Calculations on the (100) surface of Ga2AlAsSb2 [Imm2] (4.3 Å film) with PBE yield an electron affinity (EA) of 4.10 eV.